Computed values

Crystal & Space group & Case & Functional & Remark & Energy of substitution [eV] \\
\hline
CaMnGe$_{2}$O$_{7}$ & C2 & Pb$_\text{Ge}$, site fraction 1/6 & HSE & - & 3.76 \\
CdGe$_{2}$O$_{5}$ & P$\bar{1}$ & Cu$_\text{Cd}$, site fraction 1/4 & LDA & doubtful: it includes the strain energy of another functional's geometry & 2.18 \\
BaCoGa$_{6}$ & P4/mmm & Ru$_\text{Co}$, site fraction 1/4 & SevenNet-l3i5 (machine-learned potential) & - & -0.27 \\
K2NiF4-type Ba$_{2}$ZrO$_{4}$ & - & H$_\text{O}$ (next to 2 Zr), site fraction 1/20 & r2SCAN+D3(BJ)-ATM & - & 6.02 \\
Cd4Hg3SeTe6 & P1 & Sb substituting for Te (site 3 of 6), 1 in 12 & PBEsol+D3(BJ) & - & 1.22 \\
Cd4S3Te & Pm & In substituting for Cd (site 2 of 4), 1 in 16 & PBEsol+D3(BJ) & doubtful: it includes the strain energy of another functional's geometry & 0.78 \\
monoclinic indium tantalate & - & Ir$_\text{Ta}$, site fraction 1/4 & LDA & doubtful: it includes the strain energy of another functional's geometry & 8.83 \\
Ga$_{7}$Te$_{10}$ & R32 & Ag$_\text{Te}$ (site 2 of 5), site fraction 1/20 & LDA & doubtful: it includes the strain energy of another functional's geometry & 1.81 \\
CaLaGaSi & Amm2 & Sn$_\text{Si}$, site fraction 1/7 & LDA & doubtful: it includes the strain energy of another functional's geometry & -0.05 \\
MoAl$_{12}$ & Im$\bar{3}$ & W$_\text{Mo}$, site fraction 1/4 & optB86b-vdW & doubtful: it includes the strain energy of another functional's geometry & 0.49 \\
Mg$_{2}$Cd$_{4}$Se$_{5}$Te & P1 & As$_\text{Se}$ (site 5 of 5), site fraction 1/20 & r²SCAN & - & 2.50 \\
GeSi4C2 & Cm & Sn substituting for Si (site 5 of 8), 1 in 24 & r²SCAN & - & 1.87 \\
Ti5Sn2 & C2/m & V substituting for Ti (site 1 of 3), 1 in 20 & r2SCAN+D3(BJ) & - & -0.17 \\
Hf3C2Si & P63/mmc & Mo substituting for Hf (3-fold site), 1 in 18 & r2SCAN+D3(BJ) & - & 1.58 \\
ordered CaMg$_{1.5}$Zn$_{0.5}$ & R$\bar{3}$m & Au$_\text{Zn}$, site fraction 1/4 & HSE & - & -1.09 \\
V2IrCoGe2 & Pm & Ru substituting for Ir (site 3 of 4), 1 in 8 & r²SCAN & - & 1.29 \\
zirconium monosulfide (ZrS) & P4/nmm & Lu$_\text{Zr}$, site fraction 1/16 & GGA-PBEsol & - & -0.51 \\
Ag6Zn6Sn & C2/m & Cd substituting for Ag (site 3 of 3), 1 in 12 & OFR2 & doubtful: it includes the strain energy of another functional's geometry & 0.00 \\
CaGe2O5 & Pbam & Mn substituting for Ca, 1 in 4 & HSE & - & 3.14 \\
Ga$_{4}$Al$_{2}$PAs$_{5}$ & R3 & Bi$_\text{As}$ (site 2 of 3), site fraction 1/20 & PBEsol+D3(BJ) & doubtful: it includes the strain energy of another functional's geometry & 1.11 \\
Ni$_{3}$Bi$_{2}$Se$_{2}$ & I2$_{1}$3 & Te$_\text{Se}$, site fraction 1/8 & OFR2 & doubtful: it includes the strain energy of another functional's geometry & 0.60 \\
ScHfTe$_{4}$ & P2/m & Zr$_\text{Hf}$, site fraction 1/4 & HSE06+D3(BJ) & - & -0.16 \\
Ga$_{2}$S$_{2}$Te & I4$_{1}$md & Na$_\text{Ga}$, site fraction 1/16 & r²SCAN & - & 0.90 \\
pentaniobium trisilicide (Nb$_{5}$Si$_{3}$) & P6$_{3}$/mcm & Rh$_\text{Nb}$ (8-fold site), site fraction 1/20 & GAM & - & 0.41 \\